Computed values

crystal; space group; system; functional; remark; result
amorphous InGaZnO4 with 6.9 OH per nm²; -; "F atom (bonded to C; one of 2 alike) of intact adsorbed CF2, coverage 0.86 per nm²"; HSE06 ΔSCF on r2SCAN+rVV10 geometries; "not checked against measurements; one small patch, and a learned potential made the glass; the surface is metastable, as it has a lower form; a bond of the surface opens"; F 1s binding energy shift relative to F bonded to C in gas-phase CF₂ -4.17 eV
moly disilicide; No. 139; C11b structure, in compression along [110], other stresses relaxed; r²SCAN; -; "length of the most stretched Si–Si bond at 10% compressive strain 2.675 angstrom; length of the most stretched Si–Si bond at 12% compressive strain 2.711 angstrom; length of the most stretched Si–Si bond at 14% compressive strain 2.755 angstrom"
rhombohedral diantimony tritelluride; -; Mg_Sb; r2SCAN+rVV10 with HSE06 band edges + a hydrogenic model with r2SCAN's band mass; "an unsure finite-size correction; spin-orbit coupling matters here, and is left out; this method missed its lab check"; "transition level ε(0/−1) measured from the VBM 0.00 eV; transition level ε(0/−1) measured down from the CBM 0.43 eV"
AlGeNa; No. 129; r2SCAN structure; r2SCAN + Boltzmann transport with a constant mean free path; "this method missed its lab check; so anisotropic that a polycrystal's value can lie far from the mean"; "1/(e·abs(mean RH)) at 295 K 0.0320 ×10²² cm⁻³; Hall mobility at 295 K normalized to a 1 nm mean free path 19.0 cm²/(V s)"
Bi substituting for W in amorphous WN; -; mean over sites; r²SCAN; "not checked against measurements; a learned potential made the glass"; substitutional defect formation energy (bulk Bi and bulk W reservoirs) 3.67 eV
AlMe3 adsorbed on fluorinated monoclinic HfO2(-111), with 18.3 F per nm²; -; coverage 0.76 per nm², intact; r2SCAN+rVV10; "partly dissociated, with a bond stretched by over 18%; the surface is metastable, as it has a lower form; at best metastable, as a reacted form is lower in r2SCAN+rVV10; a bond of the surface opens"; "E_def,surf 1.99 eV; deformation energy of the adsorbate 3.04 eV; E_int between the deformed adsorbate and surface -5.97 eV; non-local dispersion part of the adsorption energy -0.43 eV"
AlMo₃; No. 223; V_Mo; r²SCAN; this method missed its lab check on diffusion in compounds; effective formation energy at 300 °C and exact stoichiometry 3.27 eV
aqueous cleavage of the Si-O bond of Si(CH3)3-OSiH3 (a cluster model of a low-k organosilicate) by HO2⁻ (keeping its O-O bond); -; 3 further explicit waters, etchant at 1 mol/L, associative path; PBE0-D3(BJ)/SMD//B3LYP-D4; this method missed its lab check; "activation free energy at 25 °C (largest rise from the reactants or any earlier minimum) 68.5 kJ mol⁻¹; log10 of the pseudo-first-order Eyring rate constant per bond in s⁻¹ at 25 °C and 1 mol/L etchant 0.8"